Simulation summary

At the r2SCANh level, ScInGa2O6 (Imm2, orthorhombic) shows a computed minimum direct energy gap of 4.017 eV. At the r2SCAN+D3(BJ) level, C2P4O4Se3 (C2/c, monoclinic) shows an E_f of -0.61 eV/atom. According to DFT (PBEsol), ZnIn2GeO6 (P4/mmm) has a volume of 10.9 Å3/atom. At the r2SCAN meta-GGA level, Co3Zn4 (R-3m, rhombohedral) (remark: doubtful: the cells may differ in a second way, such as a distortion that only some of them made, so their differences needn't come from the stated change) shows a density ρ of 8.361 g/cm^3, an average nearest-neighbour interatomic distance of 2.468 Å, an a of 4.101 Å, a lattice constant c of 17.93 Å and a d_avg (Co site to first-shell neighbours) of 2.627 Å.